Calculated properties

DFT-PBEsol predicts that Au5CuSn6 (P-3m1) has a lattice parameter along the a axis of 4.303 Å, a c-axis lattice parameter of 16.30 Å, a mass density of 11.19 g cm⁻³, a mean NN distance of 2.746 Å and a minimum interatomic distance of 2.566 Å.
DFT-PBEsol predicts that indium-site germanium (Ge_In) (site 2 of 4) in indium gallium aluminum nitride In₂GaAlN₄ (P3m1) (1-in-12 replacement) has a lattice parameter along the a axis of 3.319 Å, a c-axis lattice parameter of 21.79 Å, an average of the 4 shortest interatomic distances from the doping site of 1.889 Å and a change in cell volume per atom of -0.929 %.
DFT-PBEsol predicts that InGa₂P₂Sb (P3m1) has a lattice parameter along the a axis of 4.062 Å, a c-axis lattice parameter of 10.28 Å, a mass density of 4.952 g cm⁻³, a mean NN distance of 2.467 Å and a minimum interatomic distance of 2.369 Å.
DFT-PBEsol gives Au substituting for Pb (site 2 of 2) in Pb3SnTe4 (P4/mmm) (1 in 12) a lattice parameter along the a axis of 4.472 Å, a c-axis lattice parameter of 12.79 Å, an average of the 6 shortest interatomic distances from the doping site of 3.023 Å and a change in cell volume per atom of -2.108 %.